Calculated properties

1. AuCu4Sb [F-43m]: PET-OMat-S (machine-learned potential) compression modulus 118 GPa
2. trigonal Cd₃ZnSe₂Te₂ [P3m1]: DFT (PBEsol) compression modulus 48 GPa